1. zinc blende gallium(III) arsenide [F-43m, #216], (S_As–Va_Ga) defect complex, charge -1, spin 1/2, about Cs symmetry, nucleus: As with 4 Ga at 2.45 to 2.47 Å, 4.17 Å from the atom with the most spin, mean of 2 alike: HSE06 hybrid DFT (remark: rough, as it's sensitive to the k-mesh) C_Q(⁷⁵As) 9.84 MHz, η_Q 0.07